Calculated properties

revTPSS run on Al4SeS3Cl4 (space group P1, triclinic) (remark: doubtful: it includes the strain energy of another functional's geometry) finished: energy of mixing from AlSCl and AlSeCl in the C2/m structure = 1.242 meV/atom